LAK on r2SCAN geometries predicts that an O atom (bonded to 1 In and 2 Ga at 1.85 to 2.10 Å) in melt-quenched amorphous InGaZnO4 (quench rate 3 K/ps) (defect-free, melt-quenched sample 2) (remark: such values missed their lab check; a learned potential made the glass) has a ¹⁷O NMR quadrupolar coupling parameter C_Q of 5.72 MHz.